ordered Ga0.5Al0.5Sb [Pmn21, no. 31] by PET-OMat-S (machine-learned potential) -> lowest optical phonon at the zone centre (negative if imaginary) 43.86 cm⁻¹
Ti5CN4 [I4/mmm] by PET-MAD-S 1.6 (machine-learned potential) -> lowest optical phonon at the zone centre (negative if imaginary) 143.2 cm⁻¹
ordered LaGa0.8Al0.2 [P4/mmm, no. 123] by PBEsol -> lowest optical phonon at the zone centre (negative if imaginary) 44.13 cm⁻¹
MgHf2C [R-3m, no. 166] by SevenNet-0 (machine-learned potential) -> lowest optical phonon at the zone centre (negative if imaginary) 83.99 cm⁻¹
Cr4Ru [I4/m, no. 87] by PBEsol -> lowest optical phonon at the zone centre (negative if imaginary) 158.5 cm⁻¹
AgCu2Al [Pmmn, no. 59] by EAM (force field) -> lowest optical phonon at the zone centre (negative if imaginary) 86.31 cm⁻¹
Mg4Ag3 [I4/mmm, no. 139] by PBEsol -> lowest optical phonon at the zone centre (negative if imaginary) 69.71 cm⁻¹
Sc4S [R-3m] by PBEsol -> lowest optical phonon at the zone centre (negative if imaginary) 80.74 cm⁻¹
Pt3Cu2 [P4/m] by MACE-MPA-0 (machine-learned potential) -> lowest optical phonon at the zone centre (negative if imaginary) 81.50 cm⁻¹
SnSi3C2Ge2 [Fmm2, no. 42] by MACE-MPA-0 (machine-learned potential) (remark: doubtful: it relaxed to a cell whose proportions differ from the given one's by over 8%) -> lowest optical phonon at the zone centre (negative if imaginary) 56.98 cm⁻¹
SrB2C2 [I4/mcm, no. 140] by GAM -> lowest optical phonon at the zone centre (negative if imaginary) 134.5 cm⁻¹
Y3NiGa3Sn2 [P-62m, no. 189] by SevenNet-0 (machine-learned potential) -> lowest optical phonon at the zone centre (negative if imaginary) 55.64 cm⁻¹
Mo3CrC4 [Imm2] by MACE-MPA-0 (machine-learned potential) -> lowest optical phonon at the zone centre (negative if imaginary) 155.2 cm⁻¹
GeSi3C3Sn [Amm2, no. 38] by PET-OMat-S (machine-learned potential) -> lowest optical phonon at the zone centre (negative if imaginary) 105.6 cm⁻¹
Ca6AgGa5 [Cmmm, no. 65] by MACE-MPA-0 (machine-learned potential) -> lowest optical phonon at the zone centre (negative if imaginary) 40.87 cm⁻¹
Mg4NbRh5 [P4/mmm, no. 123] by PET-OMAD-S (machine-learned potential) -> lowest optical phonon at the zone centre (negative if imaginary) 63.32 cm⁻¹
Pt4Cu3Sn [I4/mmm, no. 139] by SevenNet-0 (machine-learned potential) -> lowest optical phonon at the zone centre (negative if imaginary) 62.20 cm⁻¹
CoPt2Ni3 [Cm] by EAM (force field) -> lowest optical phonon at the zone centre (negative if imaginary) 78.44 cm⁻¹
GaAlS2Se [Cm, no. 8] by PBEsol -> lowest optical phonon at the zone centre (negative if imaginary) 82.73 cm⁻¹
MoRhCo2 [P3m1, no. 156] by PBEsol -> lowest optical phonon at the zone centre (negative if imaginary) 102.0 cm⁻¹
CrTi2ZrN4 [R3m, no. 160] by r2SCAN -> lowest optical phonon at the zone centre (negative if imaginary) 141.2 cm⁻¹
BaMgSnAs2 [Cmc21, no. 36] by PBEsol -> lowest optical phonon at the zone centre (negative if imaginary) 56.25 cm⁻¹
Ba2CN2I2 [C2/m, no. 12] by PET-OMAD-S (machine-learned potential) -> lowest optical phonon at the zone centre (negative if imaginary) 55.31 cm⁻¹
Pb4CdS5 [I4, no. 79] by PET-OMat-S (machine-learned potential) -> lowest optical phonon at the zone centre (negative if imaginary) 39.34 cm⁻¹
Sc2RuZn2 [I4/mmm] by PBEsol -> lowest optical phonon at the zone centre (negative if imaginary) 111.6 cm⁻¹
Au8Cu [I4/mmm, no. 139] by EAM (force field) -> lowest optical phonon at the zone centre (negative if imaginary) 47.48 cm⁻¹
Sc4TiIr5 [P4/mmm, no. 123] by PBEsol -> lowest optical phonon at the zone centre (negative if imaginary) 50.77 cm⁻¹
CoAgCu4 [P4mm, no. 99] by PBEsol -> lowest optical phonon at the zone centre (negative if imaginary) 79.06 cm⁻¹
ZrCoZn [P-62m, no. 189] by MACE-MPA-0 (machine-learned potential) -> lowest optical phonon at the zone centre (negative if imaginary) 105.4 cm⁻¹
Co4ZnGa3 [P4/mmm, no. 123] by PBEsol -> lowest optical phonon at the zone centre (negative if imaginary) 103.2 cm⁻¹
AgAuS2 [C2/m, no. 12] by SevenNet-0 (machine-learned potential) -> lowest optical phonon at the zone centre (negative if imaginary) 34.76 cm⁻¹
CsRbCaCl4 [I4mm, no. 107] by PBEsol -> lowest optical phonon at the zone centre (negative if imaginary) 12.02 cm⁻¹